Calculated properties

When Al substituting for B in MnB2 in P6/mmm (1 in 16) is calculated with hybrid DFT (HSE06) (remark: doubtful: it includes the strain energy of another functional's geometry), the substitutional energy is 4.26 eV. We ran DFT (r2SCAN) on a neutral In vacancy in InGa2Al3P6 in P3m1 (48-atom cell) and found that its average outward movement of the atoms coordinating the defect site is -0.224 angstrom and its maximum change in position of a host atom is 0.343 angstrom.